Simulation summary

With binary-encounter-Bethe (BEB) theory on Hartree-Fock orbitals with an ωB97M-V threshold, we obtain for gaseous GeOF (name: fluorooxogermanium) (remark: not checked against measurements; its ionization threshold is unsure) a peak position of the electron-impact ionization cross section of 92 eV.

Calculations on gaseous NSi2H6 (name: disilylaminyl radical) with binary-encounter-Bethe (BEB) theory on Hartree-Fock orbitals with an ωB97M-V threshold (remark: not checked against measurements) yield a peak position of the electron-impact ionization cross section of 68 eV.